DFT results

rev-vdW-DF2 gives Ir_4 cluster on monolayer MoSe2 (not reacted with the substrate) (remark: the same calculation in r2SCAN+rVV10 missed its lab check) an energy of the heaped or upright form less the flat-lying form of -0.96 eV. optB88-vdW//PBE0-D3(BJ) gives the gas-phase reaction Al(N(CH3)2)2I → Al(N(CH3)2)(CH3N)I + CH3 (remark: not checked against measurements) a Δ_rH(298 K) of 345.5 kJ mol⁻¹. r2SCAN + spin-orbit coupling gives CaPtCd [Pnma] (r2SCAN structure, axes b < a < c) a ballistic conductance per unit area across the (001) plane of 0.384 ×10¹⁵ S/m², a ballistic conductance per unit area across the (100) plane of 0.363 ×10¹⁵ S/m², a ballistic conductance per unit area across the (010) plane of 0.370 ×10¹⁵ S/m², a ballistic conductance per unit area across the (110) plane of 0.400 ×10¹⁵ S/m², a ballistic conductance per unit area across the (101) plane of 0.368 ×10¹⁵ S/m² and a ballistic conductance per unit area across the (011) plane of 0.393 ×10¹⁵ S/m². DFT-r2SCAN predicts that cubic LiPtGa2 [Fm-3m, no. 225] (after r2SCAN structural relaxation) has a ballistic conductance per unit area across the (001) plane of 0.683 ×10¹⁵ S/m², a ballistic conductance per unit area across the (110) plane of 0.669 ×10¹⁵ S/m² and a ballistic conductance per unit area across the (111) plane of 0.697 ×10¹⁵ S/m².